Simulation summary

TiTaGe₂Si₂ (110) surface (F222, No. 22), 6.3 Å thick film by PBEsol → nearest-neighbor distance averaged over all atoms 2.465 Å, distance between the top and bottom atomic planes of the slab 5.999 Å, minimum interatomic distance 2.389 Å
MnP-type NiSi (Pnma), (100) surface, 7.8 Å film by PBE → nearest-neighbor distance averaged over all atoms 2.285 Å, distance between the top and bottom atomic planes of the slab 6.833 Å, minimum interatomic distance 2.248 Å
ZrTiSi₂ (010) surface (Pmc2₁, No. 26), 10.2 Å thick film by LDA → nearest-neighbor distance averaged over all atoms 2.488 Å, distance between the top and bottom atomic planes of the slab 9.183 Å, minimum interatomic distance 2.357 Å
Ge4H, sheet, with Cl for the outermost H by PBE → nearest-neighbor distance averaged over all atoms 2.364 Å, out-of-plane distance between the outermost atoms 15.10 Å, shortest interatomic distance between a substituted site and the remainder of the film 2.176 Å